r2SCAN meta-GGA gives YCoSi₂ (No. 63) (remark: not checked against measurements) a λep of 0.473, a transport electron-phonon coupling constant λtr along a of 0.481, a transport electron-phonon coupling constant λtr along b of 0.524, a λtr along the c axis of 0.478 and a logarithmic mean phonon energy, ω_log of 19.2 meV.